First-principles data

[MACE-MPA-0+D3(BJ) (machine-learned potential)] Al2Se2ClBr [No. 25], S substituting for Br, under -1.2% of biaxial strain in the (001) plane (on the ordered crystal's own axes), 1 in 4: substitution energy = 1.12 eV
[PBEsol] Ge2Si [No. 8], Mn substituting for Si, 1 in 10: substitution energy = 2.05 eV
[PBE] Sc5InN6 [No. 65], O substituting for N (site 3 of 4), 1 in 12: substitution energy = -2.88 eV
[PBE+D3] Zn6S5Se [No. 156], Cl substituting for S (site 3 of 5), 1 in 20 (remark: doubtful: it includes the strain energy of another functional's geometry): substitution energy = 1.87 eV
[r2SCAN] RuB2 [Pmmn], C substituting for B, 1 in 16 (remark: doubtful: it includes the strain energy of another functional's geometry): substitution energy = 2.00 eV
[PET-MAD-S 1.6 (machine-learned potential)] RuPdSi4 [No. 166], In substituting for Si (10-fold site), 1 in 16: substitution energy = 0.84 eV
[PBE+D3(BJ)] Ga4Al4As3Sb5 [P1], P substituting for Sb (site 5 of 5), 1 in 10 (remark: doubtful: it includes the strain energy of another functional's geometry): substitution energy = -0.80 eV
[r2SCAN] chalcopyrite cadmium germanium arsenide, Sn substituting for Ge, 1 in 8: substitution energy = -0.11 eV
[r2SCAN] BAl3P2As2 [No. 156], Pb substituting for B, 1 in 4: substitution energy = -0.03 eV
[BLYP] TiNbB2 [No. 38], Zr substituting for Nb, 1 in 7 (remark: doubtful: it includes the strain energy of another functional's geometry): substitution energy = 0.36 eV
[SevenNet-l3i5 (machine-learned potential)] CuPt-ordered InAlP2, Zn substituting for In, 1 in 7: substitution energy = 0.00 eV
[MACE-MPA-0 (machine-learned potential)] HfZrTi2N4 [No. 10], Pb substituting for Hf, 1 in 4: substitution energy = 7.12 eV
[SevenNet-l3i5 (machine-learned potential)] GeHfO4 [No. 186], Bi substituting for Ge, 1 in 6: substitution energy = 3.34 eV
[PBEsol] SrCaOsH6 [No. 216], Co substituting for Os, 1 in 4: substitution energy = 0.90 eV
[PBE+D3] In4PN3 [P-43m], Ge substituting for P, 1 in 4: substitution energy = 2.20 eV
[PBEsol] BiNbO4 (bismuth niobate) [No. 13], Zr substituting for Nb, 1 in 4 (remark: doubtful: it includes the strain energy of another functional's geometry): substitution energy = -0.06 eV